Simulation summary

gaseous ZrCl3(NSi2H6), name: trichloro(disilylamido)zirconium by binary-encounter-Bethe (BEB) theory on G0W0 levels//ωB97X-D3(BJ) (remark: not checked against measurements) → total ionisation cross section σ_ion for 100 eV electrons 23.5 Å², total ionisation cross section σ_ion for 200 eV electrons 18.1 Å², total ionisation cross section σ_ion for 500 eV electrons 10.3 Å², total ionisation cross section σ_ion for 1000 eV electrons 6.18 Å²
gaseous Si(OMe)3(O2CH), name: (formato)trimethoxysilane by binary-encounter-Bethe (BEB) theory on G0W0 levels//ωB97X-D3(BJ) (remark: not checked against measurements) → total ionisation cross section σ_ion for 100 eV electrons 21.3 Å², total ionisation cross section σ_ion for 200 eV electrons 17.8 Å², total ionisation cross section σ_ion for 500 eV electrons 10.9 Å², total ionisation cross section σ_ion for 1000 eV electrons 6.68 Å²
gaseous MoO3, name: molybdenum trioxide by binary-encounter-Bethe (BEB) theory on G0W0 levels//ωB97X-D3(BJ) (remark: not checked against measurements) → total ionisation cross section σ_ion for 100 eV electrons 9.26 Å², total ionisation cross section σ_ion for 200 eV electrons 7.96 Å², total ionisation cross section σ_ion for 500 eV electrons 4.99 Å², total ionisation cross section σ_ion for 1000 eV electrons 3.11 Å²
gaseous ZrHF3, name: trifluorohydridozirconium by binary-encounter-Bethe (BEB) theory on G0W0 levels//ωB97X-D3(BJ) (remark: not checked against measurements) → total ionisation cross section σ_ion for 100 eV electrons 7.84 Å², total ionisation cross section σ_ion for 200 eV electrons 7.00 Å², total ionisation cross section σ_ion for 500 eV electrons 4.54 Å², total ionisation cross section σ_ion for 1000 eV electrons 2.87 Å²
gaseous Sr(O2CH)2, name: bis(formato)strontium by binary-encounter-Bethe (BEB) theory on G0W0 levels//ωB97X-D3(BJ) (remark: not checked against measurements) → total ionisation cross section σ_ion for 100 eV electrons 13.1 Å², total ionisation cross section σ_ion for 200 eV electrons 11.0 Å², total ionisation cross section σ_ion for 500 eV electrons 6.79 Å², total ionisation cross section σ_ion for 1000 eV electrons 4.19 Å²
gaseous In(SiCl3)Cl2, name: dichloro(trichlorosilyl)indium by binary-encounter-Bethe (BEB) theory on G0W0 levels//ωB97X-D3(BJ) (remark: not checked against measurements) → total ionisation cross section σ_ion for 100 eV electrons 22.2 Å², total ionisation cross section σ_ion for 200 eV electrons 17.3 Å², total ionisation cross section σ_ion for 500 eV electrons 10.1 Å², total ionisation cross section σ_ion for 1000 eV electrons 6.11 Å²
gaseous Ga(OMe)3, name: trimethoxogallium by binary-encounter-Bethe (BEB) theory on G0W0 levels//ωB97X-D3(BJ) (remark: not checked against measurements) → total ionisation cross section σ_ion for 100 eV electrons 17.1 Å², total ionisation cross section σ_ion for 200 eV electrons 14.4 Å², total ionisation cross section σ_ion for 500 eV electrons 8.95 Å², total ionisation cross section σ_ion for 1000 eV electrons 5.60 Å²
gaseous AlCl2Br, name: bromodichloroaluminium by binary-encounter-Bethe (BEB) theory on G0W0 levels//ωB97X-D3(BJ) (remark: not checked against measurements) → total ionisation cross section σ_ion for 100 eV electrons 12.4 Å², total ionisation cross section σ_ion for 200 eV electrons 9.38 Å², total ionisation cross section σ_ion for 500 eV electrons 5.27 Å², total ionisation cross section σ_ion for 1000 eV electrons 3.14 Å²
gaseous SOF, name: fluorooxosulfur by binary-encounter-Bethe (BEB) theory on G0W0 levels//ωB97X-D3(BJ) (remark: not checked against measurements) → total ionisation cross section σ_ion for 100 eV electrons 5.53 Å², total ionisation cross section σ_ion for 200 eV electrons 4.80 Å², total ionisation cross section σ_ion for 500 eV electrons 3.02 Å², total ionisation cross section σ_ion for 1000 eV electrons 1.89 Å²
gaseous MoO2I2, name: diiododioxomolybdenum by binary-encounter-Bethe (BEB) theory on G0W0 levels//ωB97X-D3(BJ) (remark: not checked against measurements) → total ionisation cross section σ_ion for 100 eV electrons 16.5 Å², total ionisation cross section σ_ion for 200 eV electrons 12.9 Å², total ionisation cross section σ_ion for 500 eV electrons 7.52 Å², total ionisation cross section σ_ion for 1000 eV electrons 4.55 Å²
gaseous Cu(O2CH)2, name: bis(formato)copper by binary-encounter-Bethe (BEB) theory on G0W0 levels//ωB97X-D3(BJ) (remark: not checked against measurements) → total ionisation cross section σ_ion for 100 eV electrons 12.9 Å², total ionisation cross section σ_ion for 200 eV electrons 11.6 Å², total ionisation cross section σ_ion for 500 eV electrons 7.74 Å², total ionisation cross section σ_ion for 1000 eV electrons 4.97 Å²
gaseous SnCl2Br2, name: dibromodichlorotin by binary-encounter-Bethe (BEB) theory on G0W0 levels//ωB97X-D3(BJ) (remark: not checked against measurements) → total ionisation cross section σ_ion for 100 eV electrons 17.0 Å², total ionisation cross section σ_ion for 200 eV electrons 12.8 Å², total ionisation cross section σ_ion for 500 eV electrons 7.15 Å², total ionisation cross section σ_ion for 1000 eV electrons 4.25 Å²